First-principles data

Task: estimate the r2SCAN+U result for Ba2VO(PO4)2 (C2/c) (for T = 300 K).
Answer: phonon thermal conductivity in the a direction inside one 100 nm grain 1.1 W m-1 K-1, lattice contribution to the thermal conductivity along b within one grain of size 100 nm 0.70 W m-1 K-1 and single-grain lattice thermal conductivity κl (c axis, 100 nm grain) 1.5 W m-1 K-1

Q: What does r2SCAN+U give for Fe2TeO6 (P42/mnm) (at 300 K)?
A: The phonon thermal conductivity in the a direction inside one 100 nm grain is 11 W m-1 K-1, the lattice contribution to the thermal conductivity along b within one grain of size 100 nm is 11 W m-1 K-1 and the single-grain lattice thermal conductivity κl (c axis, 100 nm grain) is 10 W m-1 K-1.

Task: estimate the r2SCAN result for BiCd2SbO6 (R3) (for T = 300 K).
Answer: phonon thermal conductivity in the a direction inside one 100 nm grain 2.1 W m-1 K-1, lattice contribution to the thermal conductivity along b within one grain of size 100 nm 2.1 W m-1 K-1 and single-grain lattice thermal conductivity κl (c axis, 100 nm grain) 1.7 W m-1 K-1

Q: What does r2SCAN give for BaCu2O3 (Cmmm) (at 300 K)?
A: The phonon thermal conductivity in the a direction inside one 100 nm grain is 6.5 W m-1 K-1, the lattice contribution to the thermal conductivity along b within one grain of size 100 nm is 4.5 W m-1 K-1 and the single-grain lattice thermal conductivity κl (c axis, 100 nm grain) is 2.4 W m-1 K-1.